Simulation summary

We ran r²SCAN on Co3Ge (No. 194) and found that its shortest Co–Co distance is 2.50 Å and its closest Co–Ge contact distance is 2.51 Å.
We ran r²SCAN+U on EuCoTeO6 (No. 163) and found that its closest Co–O contact distance is 1.91 Å, its closest Te–O contact distance is 1.93 Å and its closest Eu–O contact distance is 2.35 Å.
When LaNi2SbN (No. 63) is calculated with r²SCAN, the closest Ni–N contact distance is 1.89 Å, the closest Ni–Sb contact distance is 2.55 Å and the closest La–N contact distance is 2.63 Å.
When In4GeSe4 (No. 205) is calculated with r²SCAN+rVV10, the closest In–Se contact distance is 2.60 Å and the closest In–Ge contact distance is 2.63 Å.